Sc₃ZnAl₇Ge in P1̄, (22̄1) surface by r2SCAN meta-GGA → surface energy 1.23 J/m^2
BaPbLa₂Ga₂O₈ in P2₁, (100) surface by r2SCAN meta-GGA → surface energy 0.92 J/m^2